Within PBE0@PBE, Ga2S3 (R-3c, No. 167) is found to have a theoretical smallest direct gap of 2.403 eV. In the lab, Ga2S3 (α, monoclinic, Cc) shows an optical gap of 3.44 eV.
Within PET-OMat-S (machine-learned potential), Fe2Co3Ni2 (I4mm, No. 107) is found to have a lowest optical phonon at the zone centre (negative if imaginary) of 79.11 cm⁻¹.
Nb2CuAl (Pmmm, No. 47) (+2% biaxial strain in the (001) plane) was studied in rev-vdW-DF2, where its volume equals 16 Å³/atom.
α′-CoFe (-2.4% biaxial strain in the (001) plane) was studied in PBE, where its net magnetic moment equals 2.2 μB/atom. As measured, unstrained CoFe (Pm-3m) has a saturation moment per atom of 2.42 μB (ordered alloy).
TiAgPt2 (P4/mmm) was studied in PET-OMat-S (machine-learned potential) (remark: without LO-TO splitting), where its highest zone-center phonon frequency equals 188 cm-1.
Within LAK, Mg2LaNi9 (R-3m, No. 166) (remark: doubtful) is found to have a spin polarisation near the Fermi level of -58.72 % and a largest spin moment on one atom of 0.540 μB.
NbSSe (P3m1, No. 156) (+1.6% biaxial strain in the (0001) plane) was studied in PBE+D3(BJ), where its strain normal to the (0001) plane equals -0.606 %.
hcp Mg (P63/mmc) (-1.5% biaxial strain in the (10-10) plane) was studied in PBE+D3(BJ), where its lowest optical phonon at the zone centre (negative if imaginary) equals 140.3 cm⁻¹.